Relaxed structures from a DFT study of RuCp2 adsorbed on bare IrO2(110)

They can include metastable forms and reference structures, such as a clean host or a free molecule. Learned potentials proposed many of the starting structures, and made any amorphous part.

A slab (C10H10Ir36O72Ru), relaxed in r2SCAN+rVV10 with the first 36 atoms held:
129
Lattice="11.395 0 0 -4.3741 10.5221 0 0 0 30" pbc="T T F"
O 0 0 5
O 8.767 1.754 5
O 6.139 3.507 5
O 3.51 5.261 5
O 0.882 7.015 5
O -1.746 8.768 5
O 2.398 0.747 6.21
Ir 4.383 0.877 6.21
Ir 10.081 0.877 6.21
O 6.369 1.006 6.21
O -0.23 2.501 6.21
Ir 1.755 2.631 6.21
Ir 7.453 2.631 6.21
O 3.741 2.76 6.21
O 8.537 4.255 6.21
Ir -0.873 4.384 6.21
Ir 4.824 4.384 6.21
O 1.113 4.513 6.21
O 5.908 6.008 6.21
Ir 2.196 6.138 6.21
Ir 7.894 6.138 6.21
O -1.516 6.267 6.21
O 3.28 7.762 6.21
Ir -0.432 7.891 6.21
Ir 5.266 7.891 6.21
O 7.251 8.021 6.21
O 0.652 9.516 6.21
Ir -3.06 9.645 6.21
Ir 2.638 9.645 6.21
O 4.623 9.774 6.21
O 0 0 7.419
O 8.767 1.754 7.419
O 6.139 3.507 7.419
O 3.51 5.261 7.419
O 0.882 7.015 7.419
O -1.746 8.768 7.419
O 4.511 1.047 8.125
O 1.855 2.767 8.125
O -0.777 4.517 8.125
O 7.947 6.23 8.127
O 5.345 8.03 8.125
O 2.714 9.759 8.133
Ir 5.731 0.041 9.349
O 2.02 0.168 9.296
Ir 3.104 1.792 9.335
O -0.617 1.927 9.303
Ir 0.461 3.549 9.34
O 8.156 3.679 9.309
Ir -2.157 5.3 9.335
O 5.52 5.441 9.314
Ir 6.598 7.067 9.339
O 2.901 7.191 9.318
O 0.27 8.94 9.314
Ir 0.032 0.045 9.362
O 6.812 1.669 9.421
Ir 8.796 1.796 9.369
O 4.181 3.424 9.422
Ir 6.168 3.554 9.368
O 1.551 5.173 9.404
Ir 3.535 5.309 9.365
O -1.074 6.925 9.394
Ir 0.913 7.059 9.371
O 7.695 8.684 9.391
Ir -1.714 8.81 9.362
Ir 3.992 8.807 9.356
O 5.066 10.438 9.407
O 1.69 2.526 10.536
O 7.875 6.112 10.527
O 4.343 0.805 10.562
O -0.888 4.361 10.565
O 5.3 7.946 10.57
O 2.613 9.591 10.582
O 0.061 0.111 11.316
O 8.819 1.817 11.327
O 6.199 3.583 11.321
O 3.592 5.374 11.321
O 0.969 7.13 11.339
O -1.682 8.889 11.314
O 1.196 4.586 12.318
Ir 1.822 2.705 12.434
O -1.46 6.343 12.36
Ir 4.457 0.951 12.479
O 6.435 1.067 12.545
Ir 7.503 2.692 12.549
O 3.8 2.831 12.503
O 8.565 4.32 12.533
Ir 4.883 4.443 12.549
Ir 2.277 6.184 12.548
Ir 7.943 6.186 12.495
Ir -0.393 7.977 12.52
Ir 2.705 9.706 12.508
Ir -3.014 9.779 12.541
O 2.475 0.845 12.641
Ir 10.13 0.951 12.561
O -0.161 2.577 12.63
Ir -0.806 4.479 12.582
O 5.973 6.057 12.583
Ir 5.325 7.937 12.647
O 7.312 8.102 12.607
O 4.681 9.838 12.619
O 3.332 7.827 12.695
O 0.717 9.593 12.679
O 0.08 0.129 13.724
O 8.804 1.802 13.737
O 6.171 3.539 13.726
O 3.527 5.261 13.728
O -1.717 8.821 13.783
O 0.835 7.038 13.862
C -0.021 4.8 14.532
Ru -2.866 7.378 14.535
H 0.81 4.101 14.603
C 5.521 7.755 14.747
C -1.355 4.452 14.759
H 9.664 3.44 14.873
C 0.225 6.254 14.914
H 4.491 7.42 14.949
H 6.318 5.676 15.194
C 6.501 6.74 15.272
H 5.405 9.945 15.291
C -2.049 5.6 15.412
C 5.898 8.997 15.442
C -1.135 6.698 15.535
H 0.96 6.272 15.729
H 8.655 5.295 16.19
C 7.285 7.366 16.282
C 6.947 8.776 16.293
H -1.06 7.302 16.438
H -3.948 9.525 16.892
H 7.781 6.867 17.106

A slab (C10H10Ir36O72Ru), relaxed in r2SCAN+rVV10 with the first 36 atoms held:
129
Lattice="11.395 0 0 -4.3741 10.5221 0 0 0 30" pbc="T T F"
O 0 0 5
O 8.767 1.754 5
O 6.139 3.507 5
O 3.51 5.261 5
O 0.882 7.015 5
O -1.746 8.768 5
O 2.398 0.747 6.21
Ir 4.383 0.877 6.21
Ir 10.081 0.877 6.21
O 6.369 1.006 6.21
O -0.23 2.501 6.21
Ir 1.755 2.631 6.21
Ir 7.453 2.631 6.21
O 3.741 2.76 6.21
O 8.537 4.255 6.21
Ir -0.873 4.384 6.21
Ir 4.824 4.384 6.21
O 1.113 4.513 6.21
O 5.908 6.008 6.21
Ir 2.196 6.138 6.21
Ir 7.894 6.138 6.21
O -1.516 6.267 6.21
O 3.28 7.762 6.21
Ir -0.432 7.891 6.21
Ir 5.266 7.891 6.21
O 7.251 8.021 6.21
O 0.652 9.516 6.21
Ir -3.06 9.645 6.21
Ir 2.638 9.645 6.21
O 4.623 9.774 6.21
O 0 0 7.419
O 8.767 1.754 7.419
O 6.139 3.507 7.419
O 3.51 5.261 7.419
O 0.882 7.015 7.419
O -1.746 8.768 7.419
O 4.247 0.674 8.125
O 1.618 2.422 8.123
O -0.979 4.223 8.127
O 7.751 5.922 8.116
O 5.158 7.73 8.127
O 2.496 9.439 8.123
O 6.74 1.563 9.279
Ir 3.028 1.691 9.341
O 4.111 3.317 9.28
Ir 0.401 3.444 9.339
O 1.485 5.07 9.283
Ir 9.157 5.204 9.337
O -1.153 6.824 9.282
Ir 6.548 6.943 9.337
O 7.625 8.569 9.282
Ir 3.907 8.707 9.337
O 4.993 10.332 9.283
Ir 1.28 10.46 9.341
O 1.943 0.065 9.448
Ir 8.724 1.689 9.369
O -0.685 1.819 9.443
Ir 6.096 3.443 9.366
O 8.083 3.571 9.427
Ir 3.466 5.198 9.369
O 5.451 5.327 9.424
Ir 0.837 6.949 9.373
O 2.823 7.081 9.442
Ir -1.79 8.704 9.37
O 0.196 8.834 9.449
Ir 6.977 10.455 9.371
O 7.873 6.098 10.546
O 5.316 7.965 10.549
O 4.446 0.973 10.559
O 1.808 2.712 10.556
O -0.82 4.47 10.553
O 2.692 9.725 10.555
O 8.672 1.61 11.324
O 6.04 3.361 11.321
O 3.408 5.119 11.324
O 0.783 6.867 11.327
O -1.845 8.622 11.323
O 6.922 10.378 11.323
O 2.295 0.598 12.529
Ir 4.276 0.719 12.463
O -0.335 2.352 12.532
Ir 1.647 2.475 12.46
Ir 7.347 2.475 12.55
O 8.44 4.094 12.536
Ir -0.982 4.229 12.458
Ir 4.718 4.232 12.547
O 5.792 5.857 12.486
O 3.178 7.611 12.533
Ir 5.16 7.737 12.451
O 0.549 9.365 12.527
Ir 2.531 9.488 12.459
Ir 9.979 0.719 12.553
O 6.264 0.851 12.6
O 3.635 2.608 12.604
O 1.003 4.36 12.607
Ir 2.089 5.983 12.559
Ir 7.782 5.988 12.571
O -1.618 6.114 12.607
Ir -0.537 7.737 12.554
O 7.141 7.878 12.572
Ir -3.166 9.493 12.551
O 4.521 9.616 12.605
O 8.668 1.605 13.727
O 6.037 3.363 13.726
O 3.431 5.134 13.729
O 0.784 6.88 13.732
O -1.83 8.652 13.723
O 6.935 10.39 13.723
C 7.659 6.071 14.621
H 7.703 4.801 14.746
H 5.418 6.12 15.03
H -1.6 6.478 15.266
C 6.417 6.39 15.354
C -2.652 6.543 15.498
H 8.131 2.257 15.594
H 5.633 2.851 16.402
C 7.864 2.795 16.499
Ru 7.592 4.983 16.513
C 6.757 7.019 16.573
C 8.182 7.111 16.658
C 6.538 3.115 16.926
H 6.057 7.359 17.32
H 9.861 3.296 17.362
C 8.786 3.362 17.422
H -2.658 7.54 17.478
C 6.643 3.884 18.124
C 8.034 4.044 18.426
H 5.82 4.285 18.695
H 8.443 4.585 19.266

A slab (C10H10Ir36O72Ru), relaxed in rev-vdW-DF2 with the first 36 atoms held:
129
Lattice="11.4679 0 0 -4.4021 10.5894 0 0 0 30.192" pbc="T T F"
O 0 0 5.032
O 8.823 1.765 5.032
O 6.178 3.529 5.032
O 3.533 5.295 5.032
O 0.888 7.06 5.032
O -1.757 8.824 5.032
O 2.413 0.752 6.25
Ir 4.411 0.883 6.25
Ir 10.146 0.883 6.25
O 6.41 1.012 6.25
O -0.232 2.517 6.25
Ir 1.766 2.648 6.25
Ir 7.501 2.648 6.25
O 3.765 2.778 6.25
O 8.592 4.282 6.25
Ir -0.879 4.412 6.25
Ir 4.855 4.412 6.25
O 1.12 4.542 6.25
O 5.946 6.046 6.25
Ir 2.21 6.177 6.25
Ir 7.944 6.177 6.25
O -1.526 6.307 6.25
O 3.301 7.812 6.25
Ir -0.435 7.941 6.25
Ir 5.3 7.941 6.25
O 7.297 8.072 6.25
O 0.656 9.577 6.25
Ir -3.08 9.707 6.25
Ir 2.655 9.707 6.25
O 4.653 9.837 6.25
O 0 0 7.467
O 8.823 1.765 7.467
O 6.178 3.529 7.467
O 3.533 5.295 7.467
O 0.888 7.06 7.467
O -1.757 8.824 7.467
O 4.572 1.104 8.19
O 1.911 2.857 8.191
O -0.734 4.621 8.193
O 8.062 6.365 8.195
O 5.437 8.167 8.194
O 2.784 9.894 8.201
O 2.05 0.196 9.335
O -0.603 1.967 9.344
O 8.226 3.731 9.348
Ir 0.05 0.072 9.426
Ir 5.785 0.069 9.416
Ir 3.143 1.831 9.402
Ir 8.871 1.835 9.433
Ir 0.486 3.597 9.407
Ir 6.226 3.603 9.432
Ir -2.152 5.36 9.405
Ir 3.576 5.37 9.427
O 5.575 5.504 9.352
Ir 0.937 7.131 9.433
Ir 6.657 7.14 9.408
O 2.939 7.264 9.355
Ir -1.707 8.893 9.422
Ir 4.033 8.892 9.425
O 0.291 9.023 9.351
O 6.874 1.708 9.513
O 4.228 3.473 9.513
O 1.582 5.235 9.491
O -1.06 6.999 9.481
O 7.763 8.769 9.482
O 5.117 10.534 9.5
O 4.372 0.814 10.634
O 1.708 2.546 10.608
O -0.881 4.398 10.643
O 7.933 6.165 10.6
O 5.34 8.014 10.65
O 2.624 9.653 10.653
O 0.092 0.156 11.396
O 8.905 1.873 11.406
O 6.268 3.648 11.4
O 3.648 5.454 11.398
O 1.008 7.22 11.414
O -1.659 8.994 11.39
O 1.242 4.657 12.417
O -1.434 6.43 12.438
Ir 1.871 2.768 12.529
Ir 4.519 1.003 12.578
Ir 10.227 1.006 12.649
Ir 7.583 2.757 12.637
O 3.857 2.891 12.617
O 8.654 4.4 12.626
Ir 4.948 4.519 12.636
Ir 2.326 6.272 12.633
Ir 8.03 6.276 12.584
Ir -0.36 8.076 12.601
Ir 2.754 9.816 12.608
Ir -3 9.89 12.627
O 2.525 0.9 12.743
O 6.505 1.117 12.661
O -0.125 2.644 12.734
Ir -0.777 4.555 12.669
O 6.047 6.147 12.678
Ir 5.391 8.037 12.745
O 7.389 8.203 12.7
O 4.737 9.947 12.727
O 3.387 7.926 12.8
O 0.753 9.702 12.777
O 0.112 0.176 13.819
O 8.899 1.87 13.833
O 6.248 3.617 13.822
O 3.587 5.346 13.822
O 0.873 7.133 13.95
O -1.693 8.919 13.868
C 0.005 4.89 14.629
Ru -2.849 7.481 14.644
H 0.837 4.181 14.708
C -1.335 4.546 14.87
C 5.604 7.854 14.852
H 9.754 3.527 14.99
C 0.257 6.347 15.011
H 4.571 7.511 15.07
H 6.411 5.768 15.304
C 6.598 6.84 15.375
H 5.471 10.053 15.409
C -2.023 5.7 15.527
C -1.1 6.801 15.637
C 5.979 9.102 15.55
H 1.005 6.367 15.826
H 8.763 5.393 16.324
C 7.377 7.471 16.396
C 7.03 8.883 16.408
H -1.015 7.411 16.544
H -3.947 9.637 17.022
H 7.862 6.97 17.236

A slab (C10H10Ir36O72Ru), relaxed in vdW-DF2 with the first 36 atoms held:
129
Lattice="11.7722 0 0 -4.5189 10.8703 0 0 0 30.993" pbc="T T F"
O 0 0 5.166
O 9.057 1.812 5.166
O 6.342 3.623 5.166
O 3.626 5.435 5.166
O 0.911 7.247 5.166
O -1.804 9.058 5.166
O 2.477 0.772 6.416
Ir 4.528 0.906 6.416
Ir 10.415 0.906 6.416
O 6.58 1.039 6.416
O -0.238 2.584 6.416
Ir 1.813 2.718 6.416
Ir 7.7 2.718 6.416
O 3.865 2.851 6.416
O 8.82 4.396 6.416
Ir -0.902 4.529 6.416
Ir 4.984 4.529 6.416
O 1.15 4.662 6.416
O 6.104 6.207 6.416
Ir 2.269 6.341 6.416
Ir 8.155 6.341 6.416
O -1.566 6.474 6.416
O 3.389 8.019 6.416
Ir -0.446 8.152 6.416
Ir 5.44 8.152 6.416
O 7.491 8.287 6.416
O 0.674 9.831 6.416
Ir -3.161 9.964 6.416
Ir 2.725 9.964 6.416
O 4.776 10.098 6.416
O 0 0 7.665
O 9.057 1.812 7.665
O 6.342 3.623 7.665
O 3.626 5.435 7.665
O 0.911 7.247 7.665
O -1.804 9.058 7.665
O 4.662 1.085 8.414
O 1.935 2.892 8.412
O -0.783 4.702 8.413
O 8.247 6.491 8.418
O 5.551 8.336 8.421
O 2.828 10.108 8.426
O 2.09 0.181 9.606
O -0.634 1.996 9.61
O 8.427 3.808 9.619
O 5.708 5.628 9.626
O 3.004 7.435 9.632
O 0.286 9.242 9.626
Ir 5.924 0.047 9.673
Ir 0.035 0.05 9.679
O 7.039 1.727 9.749
Ir 3.21 1.857 9.658
Ir 9.09 1.86 9.688
Ir 0.483 3.67 9.66
Ir 6.375 3.674 9.688
O 1.607 5.35 9.737
Ir -2.228 5.481 9.661
Ir 3.655 5.49 9.682
O -1.105 7.161 9.725
Ir 0.947 7.298 9.691
Ir 6.818 7.305 9.671
O 7.953 8.977 9.725
Ir -1.767 9.107 9.677
Ir 4.129 9.101 9.688
O 5.236 10.788 9.74
O 4.322 3.54 9.751
O 4.491 0.839 10.928
O 1.751 2.613 10.897
O -0.922 4.484 10.92
O 8.136 6.317 10.896
O 5.479 8.213 10.948
O 2.699 9.916 10.948
O 0.06 0.115 11.703
O 9.109 1.88 11.718
O 6.404 3.699 11.713
O 3.713 5.552 11.713
O 1.003 7.362 11.73
O -1.736 9.191 11.697
O 1.247 4.728 12.819
O -1.505 6.552 12.792
Ir 4.61 0.983 12.929
Ir 1.894 2.795 12.876
Ir 8.213 6.398 12.942
Ir -0.41 8.242 12.944
Ir 10.466 0.991 13.001
O 6.648 1.105 13.03
Ir 7.757 2.789 12.994
O 3.933 2.925 12.985
O 8.86 4.474 12.996
Ir -0.83 4.625 12.976
Ir 5.053 4.593 12.993
O 6.177 6.266 13.038
Ir 2.358 6.383 12.989
Ir 2.79 10.029 12.956
Ir -3.114 10.117 12.974
O 2.561 0.881 13.085
O -0.16 2.668 13.064
O 3.433 8.088 13.144
Ir 5.495 8.205 13.112
O 7.556 8.377 13.133
O 0.736 9.911 13.13
O 4.825 10.168 13.095
O 0.08 0.135 14.194
O 9.122 1.901 14.215
O 6.39 3.68 14.204
O 3.66 5.451 14.205
O -1.793 9.085 14.246
O 0.826 7.256 14.355
H 0.672 4.277 15.114
C -0.133 5.002 15.082
Ru -2.978 7.626 15.059
C 5.608 7.989 15.298
C 0.192 6.47 15.431
H 4.595 7.591 15.429
C -1.425 4.696 15.513
H 9.932 3.697 15.576
H 6.51 5.956 15.804
H 5.346 10.183 15.831
C 6.629 7.029 15.868
C 5.885 9.265 16.008
C -2.055 5.872 16.137
C -1.143 6.983 16.086
H 0.947 6.469 16.227
H 9.019 5.668 16.937
H -1.038 7.705 16.891
C 7.374 7.724 16.858
C 6.929 9.113 16.882
H 7.367 9.888 17.494
H 7.914 7.266 17.676
